DFT results

α-quartz SiO2(10-10) with 7.6 vicinal silanols per nm², W atom (in F5W; bonded to 5 F, and to O of the surface) of the adsorbed product of the step O-H* + WF6 → O-WF5* + HF, coverage 0.76 per nm² | r2SCAN+rVV10 (remark: the product may have lower forms) | shortest bond length W-F: 1.84 Å | longest bond length W-F: 1.88 Å | bond length W-O (to the surface): 1.84 Å | height above the adsorbate-free surface's top heavy atom: 1.8 Å
bare (110) face of GaAs, W atom (bonded to 6 F, and to As of the surface) of intact adsorbed WF6, at a coverage of 0.74/nm² | r2SCAN+rVV10 | shortest bond length W-F: 1.85 Å | longest bond length W-F: 1.94 Å | bond length W-As (to the surface): 2.83 Å | height above the adsorbate-free surface's top heavy atom: 2.0 Å
clean m-ZrO₂(1̄11), W atom (bonded to 6 F, and to O of the surface) of intact adsorbed WF6, at a coverage of 0.75/nm² | r2SCAN+rVV10 (remark: at best metastable, as a reacted form is lower) | shortest bond length W-F: 1.82 Å | longest bond length W-F: 2.08 Å | bond length W-O (to the surface): 1.86 Å | height above the adsorbate-free surface's top heavy atom: 1.5 Å